Formula; Symmetry; System; Theory; Remark; Result
Ni(CH2CHCH2)2 adsorbed on I-precovered (5.2 nm⁻²) Si-terminated NiSi2(111); -; supercell area of 1.15 nm²; rev-vdW-DF2; -; "shortest bond from adsorbate Ni to surface Si 2.28 Å; shortest bond from adsorbate Ni to surface Ni 2.72 Å; shortest bond from adsorbate C to surface Si 1.91 Å; longest Ni-C bond length within the adsorbate 2.19 Å; longest C-C bond length within the adsorbate 1.50 Å"
interstitial oxygen in an a-Al2O3 stack contacted on both sides by TiN(001) electrodes; -; electrode side of interface 1, 2.1 Å from the interface, 8.6×10¹³ /cm²; DFT-HSE06; "one site in one model; the defect moves or rebonds away from this site; includes a wider rearrangement of the stack; only its sign was checked against measurements"; shift of the electron barrier (positive if the effective work function rises) -0.03 eV
association complex formed by Zr(C2H5)F3 and Zn(C2H5)2 in the gas phase before they exchange ligands to yield Zr(C2H5)2F2 and Zn(C2H5)F; -; spin multiplicity 1; r2SCAN-D4//ωB97X-D3(BJ); not checked against measurements; enthalpy at 298 K relative to the separated reactants -23.1 kJ/mol
theta-Al2O3; C2/m; Mg on Al's site next to interstitial H, charge -1, spin 1/2, on the Al site with 6 O at a mean 1.93 Å, about C1 symmetry, nucleus: Al with 4 O at 1.77 to 1.79 Å and 1 H at 1.99 Å, 1.99 Å from the atom with the most spin; DD-PBE0 on HSE06 geometries; "this charge is never the stable one; the sign means little, as η is near 1"; quadrupole coupling eQVzz/h of ²⁷Al 5.08 MHz
amorphous In-Zn oxide (In:Zn = 1:3); -; "O atom (bonded to 2 In and 2 Zn; 3.59 Å from the defect) at an O vacancy (charge +2; the missing O was bonded to 1 In and 4 Zn; nearest metals Zn at 2.0 Å, Zn at 2.1 Å, Zn at 2.3 Å, In at 2.4 Å and Zn at 3.0 Å)"; DFT-r2SCAN; "not checked against measurements; a learned potential made the glass; includes a lasting rearrangement of the glass; without the cell's charged background, about 0.2 eV higher per unit of positive charge; with the core hole its sign may differ"; "initial-state O 1s binding-energy shift (relative to its element's mean in the defect-free film) 0.27 eV; initial-state O 1s binding-energy shift (relative to the same atom without the defect) 0.13 eV"
hydroxylated (0001) slab of hexagonal La2O3 (OH coverage: 10.0 nm⁻²); -; "C atom (in C7H12HfNO; bonded to H, 2 C and Hf; one of 5 alike) of the adsorbed product of the step O-Hf(C5H5)(NMe2)2* + H2O → O-Hf(C5H5)(NMe2)(OH)* + HNMe2 (earlier: HfCp(NMe2)3 binds at O-H and loses NMe2 as HNMe2), surface concentration Γ = 0.83 nm⁻²"; r2SCAN ΔSCF on r2SCAN+rVV10 geometries; "its lab check passed, but had no case like this; one of several forms of this termination; the surface is metastable, as it has a lower form; the product may have lower forms; a little less sure, as it converged slowly"; core-level C 1s binding energy (from the vacuum level of the adsorbate-free surface, calibrated to one measured line) 288.39 eV
a-InGaZnO (In:Ga:Zn = 3:2:1); -; "Ga atom (with a share of the trapped electrons; neighbours O at 1.89, 1.91 and 1.91 Å; nearest metal In at 2.68 Å; 1.81 Å from the defect) at an O vacancy holding one H (charge -1; as H on metal; the missing O was bonded to 1 In, 2 Ga and 1 Zn; nearest metals Ga at 1.8 Å, In at 1.9 Å, Ga at 2.3 Å, Zn at 2.3 Å and Ga at 3.5 Å)"; LAK ΔSCF on r2SCAN geometries; "not checked against measurements; a learned potential made the glass; metals trap two of the electrons, and in HSE06 such forms are almost never as stable as charge +1; without the cell's charged background, about 0.2 eV higher per unit of positive charge"; core-level Ga 2p binding-energy shift (relative to its element's mean in the defect-free film) -0.31 eV
zincblende boron nitride; -; silicon–carbon complex (Si_B–C_B), charge +1, spin 1/2, about Cs symmetry, nucleus: B with 4 N at 1.55 to 1.61 Å, 2.58 Å from the atom with the most spin, mean of 2 alike; r2SCAN on HSE06 geometries; this charge is never the stable one; "quadrupole coupling eQVzz/h of ¹¹B 0.55 MHz; net spin on the atom (in its Voronoi cell) 0.009 electrons"
MIM structure with a monoclinic HfO2(010) dielectric, TiN(001) electrodes and 7.5 × 10¹⁴ cm⁻² of excess O; -; "added F atom (bonded to 3 Ti at 2.04 to 2.47 Å and 1 Hf at 2.69 Å; 0.6 Å outside the electrode's outer plane) at interstitial F (0.6 Å outside the electrode's outer plane) in a stack"; r2SCAN ΔSCF; "atoms' shifts narrowly missed their lab check; one small model of the interface; includes a wider rearrangement of the stack; atoms move off their sites; the oxide's binding energies are probably too high"; core-level F 1s binding energy (from the Fermi level, calibrated to one measured line) 685.10 eV
titanium disilicide; Fddd; unsupported Ø 0.43 nm nanowire with [001] axial orientation, made, crystal axes a, b, c in increasing length, each repeating unit containing 9 atoms as Ti3Si6, conduction along the wire length at 300 K; PBEsol on rescaled r2SCAN geometries; "not checked against measurements; partly reconstructed from the ideal cut"; "ballistic conductance (Fermi level shifted by -0.2 eV) 0.475 G₀; ballistic conductance (Fermi level shifted by -0.1 eV) 0.523 G₀; ballistic conductance (Fermi level shifted by +0.1 eV) 0.502 G₀; ballistic conductance (Fermi level shifted by +0.2 eV) 0.0894 G₀"
amorphous In-Ga-O with In:Ga = 1:5; -; "O atom (bonded to 3 Ga; 3.86 Å from the defect) at an O vacancy holding one H (charge +1; as H on metal; the missing O was bonded to 3 Ga; nearest metals Ga at 2.0 Å, Ga at 2.1 Å, Ga at 2.2 Å, In at 3.5 Å and In at 3.7 Å)"; LAK on r2SCAN geometries; "such values missed their lab check; a learned potential made the glass"; quadrupole coupling C_Q of ¹⁷O 6.44 MHz
the reaction SiH2I2* → SiHI2* + H* on Si-terminated PtSi(011) (axes b < a < c) precovered with 6.3 I per nm²; -; 1.58 nm² cell; harmonic transition-state theory on rev-vdW-DF2; this method missed its lab check on clean surfaces' barriers; log10 of the reaction probability per collision from the gas (300 °C, if the layer doesn't block it) -17.0
cubic yttrium sesquioxide; Ia-3; hydrogen–hydrogen complex (H_i–H_i), charge +1, spin 1/2, about C1 symmetry, nucleus: O with 4 Y at 2.26 to 2.33 Å and 1 H at 2.33 Å, 2.33 Å from the atom with the most spin; r2SCAN on HSE06 geometries; "this charge is never the stable one; in a test radical the isotropic part was over 25% off the all-electron value"; "isotropic ¹⁷O hyperfine coupling a -28.9 MHz; axial ¹⁷O hyperfine coupling b (A∥ = a + 2b) -17.4 MHz"
In2O3 (amorphous); -; "O atom (of a hydroxyl; neighbours In at 2.22 Å (which has 5 O), In at 2.30 Å (6 O), In at 2.38 Å (6 O); H at 0.980 Å; 0.98 Å from the defect) at interstitial H (charge +1; as a hydroxyl; nearest metals In at 2.4 Å, In at 2.6 Å, In at 2.7 Å, In at 2.9 Å and In at 3.0 Å), 1 eV smearing, energy calibration from the experimental ZnO peak position"; r2SCAN with half a core hole; "not checked against measurements; a learned potential made the glass"; "peak cross-section of the O K-edge absorption (1st of 2 peaks) 0.63 Mb; peak cross-section of the O K-edge absorption (2nd of 2 peaks) 1.31 Mb"
a-InGaZnO (In:Ga:Zn = 1:3:6); -; "O atom (bonded to 2 In and 2 Zn; 2.52 Å from the defect) at an O vacancy holding two H (charge 0; as two H on metals; the missing O was bonded to 1 Ga and 3 Zn; nearest metals Ga at 1.6 Å, Zn at 2.1 Å, Zn at 2.2 Å, Zn at 2.7 Å and Zn at 3.4 Å)"; DFT-r2SCAN; "not checked against measurements; a learned potential made the glass; with the core hole its sign may differ"; "initial-state O 1s binding-energy shift (relative to its element's mean in the defect-free film) -0.19 eV; initial-state O 1s binding-energy shift (relative to the same atom without the defect) -0.11 eV"
monoclinic HfO2(001) hydroxylated to 7.6 bridged OH groups/nm²; -; "surface O atom (bonded to Hf, and to Hf of the adsorbate; 0.7 Å above the adsorbate-free surface's top heavy atom) beside the adsorbed product of the step O-H* + (O)2Hf(NMe2)2* → (O)3Hf(NMe2)* + HNMe2 (earlier: Hf(NMe2)4 binds at O-H and loses NMe2 as HNMe2, then the grafted group loses NMe2 as HNMe2 to another O-H), surface concentration Γ = 0.95 nm⁻²"; r2SCAN on r2SCAN+rVV10 geometries; the product may have lower forms; "Bader charge of O (ground state) -1.24 e; Bader charge of O (with the core hole, counting its charge) -0.74 e"
magnesium monoxide; -; nitrogen–nitrogen complex (N_O–N_O), charge +3, spin 1/2, about C2v symmetry, nucleus: O with 6 Mg at 2.08 to 2.20 Å, 3.03 Å from the atom with the most spin, mean of 4 alike; DFT-HSE06; -; "isotropic ¹⁷O hyperfine coupling a -3.65 MHz; axial ¹⁷O hyperfine coupling b (A∥ = a + 2b) -1.57 MHz; quadrupole coupling eQVzz/h of ¹⁷O 0.67 MHz; field-gradient asymmetry η 0.73; net spin on the atom (in its Voronoi cell) 0.007 electrons; net p spin on the atom (in its PAW sphere) 0.006 electrons"
clean (110) surface of InP; -; recoil ejection of P from the surface, one trajectory with 6.791 eV imparted along the outward normal to P lying 0.01 Å below the uppermost atom and held to the surface by 3 P-In bonds, 1.47 nm² surface cell at 0 K; r2SCAN molecular dynamics; -; magnetic moment within the P's atomic spheres (at 100.95 fs) 1.18 μB
a-InGaZnO (In:Ga:Zn = 2:1:3); -; "In atom (bonded to 5 O; to 6 O without the defect; 2.56 Å from the defect) at an O vacancy (charge +2; the missing O was bonded to 2 In and 2 Zn; nearest metals In at 2.3 Å, In at 2.6 Å, Zn at 2.7 Å, Zn at 3.0 Å and Zn at 3.1 Å)"; HSE06 on r2SCAN geometries; "such values missed their lab check, which had only other elements; a learned potential made the glass"; quadrupole coupling C_Q of ¹¹⁵In -256 MHz
amorphous In-Zn oxide (In:Zn = 1:1); -; "H atom (neighbours Zn at 1.61 Å (which has 3 O), In at 2.04 Å (6 O); nearest O at 2.47 and 2.65 Å) at interstitial H (charge -1; as H on metal; nearest metals Zn at 1.6 Å, In at 2.0 Å, In at 2.7 Å, Zn at 2.7 Å and Zn at 2.8 Å)"; HSE06 on r2SCAN geometries; "such values missed their lab check, which had only other elements; a learned potential made the glass; usually not the lowest form at this charge; includes a lasting rearrangement of the glass"; "quadrupole coupling C_Q of ²H 0.069 MHz; field-gradient asymmetry η 0.21"
zinc telluride; -; phosphorus atom occupying a tellurium lattice site, ground-state configuration in each charge state; DD-r2SCAN; not checked against measurements; "relaxation volume (charge -1, Fermi level at the valence band top) -21.0 Å³; relaxation volume (charge -1, Fermi level at the conduction band bottom) -37.9 Å³; slope of the formation energy with tensile biaxial strain in the (001) plane (charge -1, Fermi level at the valence band top) 61 meV/%; slope of the formation energy with tensile strain under uniaxial stress along [110] (charge -1, Fermi level at the valence band top) 30 meV/%"
surface-bound SiBr2I2 on silicon-terminated Mo5Si3(110); -; -; rev-vdW-DF2; -; "zero-point energy change on adsorption 0 eV; net Bader charge on the adsorbate -0.58 e; work function change on adsorption (one adsorbate per 1.01 nm²) -0.09 eV; highest harmonic wavenumber of the adsorbate 363 cm-1"
surface reaction Al(C2H5)2* + RuF5* ⟶ Al(C2H5)2F* + RuF4* on the Al/Ru-terminated RuAl(110) slab; -; -; r2SCAN+rVV10//rev-vdW-DF2; "this method puts whole depositions too far uphill; the energy of spin polarization is rev-vdW-DF2's; the slab's lower magnetic state isn't used"; reaction energy (each species adsorbed separately) -1.57 eV
bare (0001) β-Si3N4; -; "C atom (in C12H9Co2O6; bonded to O and Co; C-O 1.23 Å, C-Co 1.66 Å) of reacted dicobalt hexacarbonyl tert-butylacetylene (split into C12H9Co2O6 (on N and Si) and H (on N)), surface concentration Γ = 0.67 nm⁻²"; r2SCAN on r2SCAN+rVV10 geometries; "the surface is metastable, as it has a lower form; other products may be lower"; Bader charge of C (ground state) 0.71 e